DFT results

MnCoZn4 in No. 123, -2% uniaxial strain along [100]
functional: vdW-DF2
density of states within about 0.2 eV of the Fermi energy: 0.580 states/eV per atom
spin polarisation in the vicinity of the Fermi level: -19.83 %
largest atomic spin magnetic moment: 2.456 μ_B